Computed values

| crystal | symmetry | experiment | method | remark | ΔEf [eV atom⁻¹] |
|---|---|---|---|---|---|
| YScIn2N4 | I-4m2 | - | WC | doubtful: it includes the strain energy of another functional's geometry | -1.1 |
| ReO3 | P6/mmm, no. 191 | ReO3 (Pm-3m): formation enthalpy -146 kcal/mol (large uncertainty, corrected for incomplete combustion, combustion calorimetry) | vdW-DF-cx | doubtful: it includes the strain energy of another functional's geometry | -1.5 |
| Co4Zn | I4/m, no. 87 | - | r2SCAN | - | 0.0 |
| BeZn2Te3 | Imm2, no. 44 | - | r2SCAN | - | -0.5 |
| Li5CuO4 | P-1, no. 2 | - | PBEsol | - | -1.6 |
| Pb3O4 | P42/mbc | formation enthalpy -171.7 kcal/mol (red lead, 298 K) | PBEsol | - | -1.1 |
| CaHSBr | P63mc | - | LDA | doubtful: it includes the strain energy of another functional's geometry | -1.5 |
| Cs2Au4AsP | Amm2, no. 38 | - | MACE-MPA-0+D3(BJ) (machine-learned potential) | - | -0.3 |
| Sr2GaNbO6 | I4/m, no. 87 | - | PBEsol | - | -2.8 |
| Ge2Te3 | P-31m, no. 162 | - | HSE06 | doubtful: it includes the strain energy of another functional's geometry | 0.0 |
| La3Y3P2As4 | C2 | - | r2SCAN | - | -1.8 |
| Ba2MgAu | R3m, no. 160 | - | r2SCAN+SOC | doubtful: it includes the strain energy of another functional's geometry | -0.4 |
| Ag2AlGaS4 | I-4, no. 82 | - | SevenNet-l3i5+D3(BJ) (machine-learned potential) | - | -0.7 |
| HfTiZnN | Cmcm, no. 63 | - | PET-OMAD-S (machine-learned potential) | - | -1.2 |
| HfZrTaSe6 | R3, no. 146 | - | HSE06+D3(BJ) | doubtful: it includes the strain energy of another functional's geometry | -1.3 |
| ScMo2Al4 | I4/mmm, no. 139 | - | r2SCAN | - | -0.4 |